* V2CrMn in Fm-3m: DFT (PBEsol) density of states within about 0.2 eV of the Fermi level 0.624 states/eV per atom, mean Fermi velocity 4.551 10⁵ m/s
* Pt2AgB (platinum silver boride) in R3m: r2SCAN+rVV10 density of states within about 0.2 eV of the Fermi level 0.222 states/eV per atom, mean Fermi velocity 7.346 10⁵ m/s
* intermetallic TiPdIn, (10-10) film, thickness ≈ 8 Å, Mg substituted for the outermost In: DFT (PBEsol) density of states within about 0.2 eV of the Fermi level 0.983 states/eV per atom
* intermetallic Sr2Pd(101) surface in I4/mcm, thickness t = 7.6 Å: r2SCAN meta-GGA (remark: doubtful: the cell's symmetry or starting geometry may have kept it from a lower structure) density of states within about 0.2 eV of the Fermi level 0.674 states/eV per atom